DFT (PBEsol) gives tetragonal BaMg₂Pb₂ [P4/nmm, No. 129] (cell and coordinates from the r²SCAN meta-GGA) a ballistic conductance per area (across the (001) plane) of 0.0520 ×10¹⁵ S/m², a ballistic conductance per area (across the (100) plane) of 0.327 ×10¹⁵ S/m², a ballistic conductance per area (across the (110) plane) of 0.284 ×10¹⁵ S/m², a ballistic conductance per area (across the (101) plane) of 0.304 ×10¹⁵ S/m² and a ballistic conductance per area (across the (111) plane) of 0.274 ×10¹⁵ S/m².
r2SCAN+rVV10 gives H2S adsorbed on GaN(0001), with H on three in four of the top Ga atoms (0.95 intact molecules per nm²) (remark: the slab has an unscreened polarization field) a deformation energy of the surface of 0.23 eV, a deformation energy of the adsorbate of 0.01 eV, an interaction energy of the deformed adsorbate and surface of -1.51 eV, a nonlocal dispersion term of the adsorption energy of -0.21 eV, a zero-point energy change on adsorption of 0.08 eV and a highest harmonic wavenumber of the adsorbate of 2570 cm-1.
HSE06 hybrid DFT gives a F substitutional on O paired with a N substitutional on O in OZn (lowest formation energy configuration for each q) (remark: not checked against measurements) a change in formation energy at a hydrostatic volume change of -1.5% (charge 0) of 75 meV, a change in formation energy at a hydrostatic volume change of +1.5% (charge 0) of -78 meV, a change in formation energy at -2% biaxial strain in the (001) plane (charge 0) of 103 meV, a change in formation energy at +2% biaxial strain in the (001) plane (charge 0) of -125 meV, a change in formation energy at -1% strain under uniaxial stress along [100] in the most favourable orientation (charge 0) of 12 meV and a change in formation energy at +1% strain under uniaxial stress along [100] in the most favourable orientation (charge 0) of -18 meV.
r2SCAN ΔSCF on r2SCAN+rVV10 geometries predicts that a Mg atom (in HMgO; bonded to O, and to 3 O of the surface) of the adsorbed product of the step O-Mg(C5H5)* + H2O → O-Mg(OH)* + CpH (earlier: MgCp2 binds at O-H and loses Cp as CpH) on α-cristobalite SiO₂(101) slab with single (Q3) silanols at a coverage of 4.9 nm⁻² (areal coverage of 0.61 per square nanometer) (remark: its lab check passed, but had no case like this; its calibration, in a metal, may not carry over; the product may have lower forms) has a core-level Mg 2p3/2 binding energy (from the vacuum level of the adsorbate-free surface, calibrated to one measured line) of 56.68 eV.
DFT (PBEsol) predicts that the P21/c monoclinic phase of Hf₀.₅Zr₀.₅O₂ with Eu dopants at 6.25% of cation sites and charge-neutralizing O vacancies at 1.56% of sites (fully relaxed Hf₁₅Zr₁₅Eu₂O₆₃ supercell, one special quasi-random structure) has a mean static permittivity (at fixed strain) of 19.3, a lowest principal static permittivity (at fixed strain) of 16.0, a middle principal static permittivity (at fixed strain) of 20.1 and a highest principal static permittivity (at fixed strain) of 21.7.
PBE0-D3(BJ) on r2SCAN+rVV10 geometries predicts that one Ne atom in vitreous Si₂N₂O (lowest-energy interstitial site of one cell, centre 2.73 Å from the nearest pristine host atom, shortest contact with the host Ne···N 2.76 Å) (remark: not checked against measurements; a learned potential made the glass) has a solution energy (from the free gas, negative if bound) of 0.02 eV.
PBEsol ΔSCF on HSE06 geometries predicts that an O atom (bonded to 2 Si at 1.67 to 1.73 Å and 1 In at 2.26 Å; 5.1 Å from the defect's centre; 1.8 Å into the amorphous SiO2 from the interface) at an O vacancy (charge 0; 0.4 Å into the amorphous SiO2 from the interface) in a stack of a-SiO₂ on a-InGaZnO₄ (model 2) (remark: atoms' shifts narrowly missed their lab check; one small model of the interface; includes a wider rearrangement of the stack) has a core-level O 1s binding-energy shift (relative to the same atom without the defect) of 0.67 eV, an initial-state part of the O 1s shift (relative to the same atom without the defect) of 1.06 eV and a final-state (screening) part of the O 1s shift (relative to the same atom without the defect) of -0.39 eV.
RPBE on rescaled r2SCAN geometries gives an unsupported (111) film with a thickness of 1.1 nm, made of cubic Rh [Fm3̄m, No. 225] (thickness: 5 atomic layers, adsorbate: F (ordered, top side only), coverage: 8 atoms/nm²) a density of states at the Fermi level (per atom of the conductor) of 1.54 states/(eV atom).
r2SCAN+rVV10 gives the reaction O(surface) + 1/2 S2(g) → S(surface) + 1/2 O2(g) on previously adsorbate-free (1̄11) face of monoclinic-phase ZrO₂ in which 5.3 oxygen atoms per nm² have been exchanged for sulfur (1.33 nm² surface cell) (remark: not checked against measurements) a mean reaction energy (from zero up to this coverage) of 1.76 eV.
r2SCAN-D4/SMD//B3LYP-D4 with no outer waters gives the displacement of 3 H₂O from [Pb(H₂O)₆]²⁺(aq) by C₃H₄N₂(aq) to form [Pb(C₃H₄N₂)(H₂O)₃]²⁺(aq) (ligand, in any protonation state: imidazole) (remark: the same calculation in ωB97M-V/SMD missed its lab check; the method's mean absolute error on like measurements is 8.8 log units) a log10 of the binding constant at 25 °C of 2.5.
r2SCAN meta-GGA gives an O atom (bonded to 1 In, 1 Ga and 2 Zn; 2.60 Å from the defect) at an O vacancy holding two H (charge +2; as one H on metal and a hydroxyl; the missing O was bonded to 2 In and 2 Zn; nearest metals In at 2.0 Å, Zn at 2.2 Å, In at 2.4 Å, Zn at 2.7 Å and Zn at 3.1 Å) in In-Ga-Zn oxide (amorphous, 3:1:1 metal atomic ratio) (remark: such values missed their lab check; a learned potential made the glass) a quadrupole coupling C_Q of ¹⁷O of 2.74 MHz and a field-gradient asymmetry η of 0.23.
r2SCAN+rVV10//rev-vdW-DF2 gives the decomposition of surface-bound MoBr₄ to surface-bound MoBr₃ and bromine adatom on Mo(321) (remark: the same calculation in rev-vdW-DF2 missed its lab check; it probably has a faster way to split; further bonds break past the saddle) an activation barrier from the adsorbed reactant of 0.04 eV and an energy of the transition state relative to the gas-phase reactant of -6.87 eV.
r2SCAN+rVV10 predicts that polar orthorhombic (Pca21) ZrO2 with Sc on 3.12% of the cation sites and F on 1.56% of the anion sites (stress-free, one quasi-random Zr31ScO63F cell, single domain, axis 1 the long one and 3 along the polarization as counted from fluorite) (remark: not checked against measurements) has a piezoelectric constant d33 of -2.5 pm/V, a piezoelectric constant d31 of -2.4 pm/V, a piezoelectric constant d32 of -3.1 pm/V, a piezoelectric constant d15 of -3.0 pm/V, a piezoelectric constant d24 of 8.0 pm/V and a piezoelectric constant d33,f of a clamped film (along c) of -4.22 pm/V.
rev-vdW-DF2 gives gaseous CuC10H17N2 in the saturated vapor over solid Cu2(C10H17N2)2 (C10H17N2 has SMILES CC1(C)CC2CC(C)(C)[N-]C2=N1) (molecular solid, SG Pbca, 4 f.u./cell) (remark: this method missed its lab check on differences between like compounds; melting and decomposition are ignored; this method overstates metal-organics' vapor pressures, on average over tenfold; this functional's sublimation energies depend on the pseudopotentials) a mole fraction (at the temperature where the vapor pressure is 1 Torr) of 1.2e-19.
HSE06 on r2SCAN geometries predicts that a Zn atom (bonded to 3 O; to 4 O without the defect; 1.52 Å from the defect) at an O vacancy (charge 0; the missing O was bonded to 4 Zn; nearest metals Zn at 1.5 Å, Zn at 1.6 Å, Zn at 2.3 Å, Zn at 2.4 Å and Zn at 3.6 Å) in a-GaZnO (Ga:Zn = 1:5) (remark: such values missed their lab check; a learned potential made the glass) has a quadrupole coupling C_Q of ⁶⁷Zn of -12.0 MHz.
HSE06 hybrid DFT gives oxygen-vacancy–nitrogen complex near the interface of an amorphous Al₂O₃ film on amorphous InGaZn₄O₇ (in the amorphous InGaZn₄O₇, 1.0 Å away from interface 1) (remark: one site in one model; a lower structure may be missing; includes a wider rearrangement of the stack; not checked against measurements) a binding energy (positive if bound) relative to a free N atom (charge +2 before and after) of 2.45 eV, a binding energy (positive if bound) relative to a free N atom (Fermi level at the VBM of amorphous InGaZn4O7) of 3.39 eV and a binding energy (positive if bound) relative to a free N atom (Fermi level at mid-gap of amorphous InGaZn4O7) of 2.45 eV.
r2SCAN + Boltzmann transport with a constant mean free path predicts that monoclinic Al₄Mo [Cm, No. 8] (r2SCAN-optimized geometry with lattice parameters c < a < b) (remark: this method missed its lab check; the mean Hall coefficient's sign depends on the scattering that is assumed; so anisotropic that a polycrystal's value can lie far from the mean) has an ordinary weak-field Hall coefficient at 295 K (negative if electron-like) (averaged over directions) of 5.54 ×10⁻¹⁰ m³/C.
r2SCAN+rVV10 predicts that the etch step (*N)2(*NH)SiH + HF(g) → (*N)2(*NH)SiF + H2(g) (HF replacing H) on β-Si₃N₄(0001) (NH₂: 6.0 nm⁻², NH: 6.0 nm⁻²) (1.50 nm² surface cell) has a highest occupied level of the slab (after the step, with any gaseous product gone, relative to vacuum) of -4.42 eV, a lowest unoccupied level of the slab (after the step, with any gaseous product gone, relative to vacuum) of -0.56 eV and a change in the cell's outward dipole (after the step, with any gaseous product gone, from the surface before the step) of -0.07 e Å.
r2SCAN+rVV10 predicts that the reaction Si-C + NH3 → Si-NH2 + H-C of one molecule with one Si-C bond in organosilicate glass (SiCOH) with CH2 as a quarter of its bridges (modelled as Si32C16O48H32) (at one 1.85 Å bond picked as typical, with the attacked Si bonded to 2 O and 2 C, and the leaving C to 2 H and 2 Si at angles of 110°, 110° and 111° to the bond, in the product) (remark: the glass is a bond-switching model) has a Bader charge of the attacked Si of 3.11 e, a Bader charge of the leaving C of -0.76 e, a Bader charge of the molecule's N of -1.60 e and a Bader charge of the transferred H of 0.07 e.
ωB97X-D3(BJ) gives the reactant complex of the gas-phase reaction CoCp(CO) + Si(OH)2(OSiH3)2 → CoH(OSi(OH)(OSiH3)2)Cp(CO) (triplet; second reactant: a molecular model of a geminal silanol; surface modeled: silica) a H-O distance (bond that the reaction breaks) of 0.96 Å, a H-O Mayer bond order (bond that the reaction breaks) of 0.90, a Co-H distance (bond that the reaction forms) of 2.69 Å, a Co-H Mayer bond order (bond that the reaction forms) of 0.02, a Co-O distance (bond that the reaction forms) of 2.24 Å and a Co-O Mayer bond order (bond that the reaction forms) of 0.18.
HISS predicts that (O₂)_i in amorphous In–Ga–Zn–O (In:Ga:Zn = 3:1:2) (at a void-edge site hosting molecular O₂ (S = 1) at q = 0, neither O coordinated to a metal) (remark: a learned potential made the glass; not checked against measurements, and a related check on crystals missed; one site in one model) has a transition level below conduction band (0/-2) of 0.42 eV, a transition level below conduction band (0/-1) of 0.68 eV and a transition level below conduction band (-1/-2) of 0.15 eV.
r2SCAN+rVV10 predicts that BF₃ adsorbed on the bare (0001) facet of Ru (0.99 intact molecules per nm²) has a shortest bond from adsorbate B to surface Ru of 2.58 Å, a shortest bond from adsorbate F to surface Ru of 2.39 Å and a largest change in B-F bond length on adsorption of 0.064 Å.
r2SCAN meta-GGA gives the asymmetric 35.4° grain boundary (1 -4 1)/(-11 -4 5) (Σ27) in fcc Cu (remark: not checked against measurements) a grain boundary energy of 1.03 J/m².
r2SCAN+rVV10 gives layered hexagonal phase of GaN with a gadolinium cation fraction of 16.7%, constrained to stay flat (wz (0001) in-plane lattice, ε_∥ = +3%, 1 SQS, Ga₄₀Gd₈N₄₈) (remark: not checked against measurements) a lattice constant a of 3.389 Å and a lattice constant c of 4.883 Å.
r2SCAN+rVV10 gives polar orthorhombic (Pca21) HfO₂ with Ba on 6.25% of the cation sites and compensating vacancies on 3.12% of the O sites (single-domain (001) epitaxial film at 0% in-plane biaxial strain, single Hf₃₀Ba₂O₆₂ SQS, 1 ∥ long axis, 3 ∥ polarization defined relative to the fluorite phase) (remark: not checked against measurements) an elastic constant C11 of 363 GPa, an elastic constant C22 of 339 GPa, an elastic constant C33 of 351 GPa, an elastic constant C23 of 111 GPa, an elastic constant C13 of 105 GPa and an elastic constant C12 of 131 GPa.
ωB97M(2)//PBE0-D3(BJ) predicts that the gas-phase reaction As(NiPr2)3 → As(NHiPr)(NiPr2)2 + propene (remark: not checked against measurements) has an activation enthalpy at 298 K (one step) of 265.2 kJ/mol.
LAK on r2SCAN geometries gives an O atom (bonded to 2 In and 2 Zn; 2.79 Å from the defect) at an O vacancy (charge 0; the missing O was bonded to 1 In, 1 Ga and 2 Zn; nearest metals Ga at 1.5 Å, In at 1.9 Å, Zn at 2.2 Å, Zn at 2.5 Å and In at 3.5 Å) in a-InGaZnO₄ model prepared by cooling at 270 K/ps (remark: such values missed their lab check; a learned potential made the glass) a quadrupole coupling C_Q of ¹⁷O of 2.20 MHz.
r2SCAN meta-GGA gives a Ga atom (bonded to 6 O at 1.88 to 2.30 Å) in In-Ga-Zn oxide (amorphous, 4:1:1 metal atomic ratio) (undefected host, quenched structure no. 4) (remark: such values missed their lab check; a learned potential made the glass) a quadrupole coupling C_Q of ⁷¹Ga of -22.1 MHz and a field-gradient asymmetry η of 0.34.
r2SCAN+rVV10 gives the HfCl₄/AlN(101̄0) adsorption system with a bare substrate (1.08 intact molecules per nm²) a net Bader charge on the adsorbate of -0.71 e and a vacuum level shift on adsorption of 0.25 eV.
r2SCAN+rVV10 predicts that wurtzite AlN with Sc on 50% of the cation sites, with the dopants confined to every second basal plane (stress-free, Al24Sc24N48 cell, lowest unconstrained path found for polarization reversal in 48 formula units) has a volume per cation site (at the transition state) of 23.32 Å³, a c/a ratio (at the transition state) of 1.239 and a calculated band gap (at the transition state) of 2.23 eV.
r2SCAN+rVV10 predicts that wurtzite Al₀.₆₇Sc₀.₃₃N with 16.7% Y on the cation sublattice (0 GPa, Al₂₄Sc₁₆Y₈N₄₈ quasirandom supercell, single configuration, one polar domain) (remark: not checked against measurements) has a piezoelectric constant e33 of 2.94 C/m², a piezoelectric constant e31 of -0.83 C/m², a piezoelectric constant e15 of -0.24 C/m² and a piezoelectric constant e31,f of a clamped film of -3.11 C/m².
RPBE//rev-vdW-DF2 predicts that the transformation of surface-bound Ta(NH₃)Cl into surface-bound Ta(HCl)(NH₂) on the nitrogen-terminated (101̄1) face of epsilon-TaN (remark: this method puts whole depositions too far uphill) has a reaction energy (each species adsorbed separately) of 1.70 eV.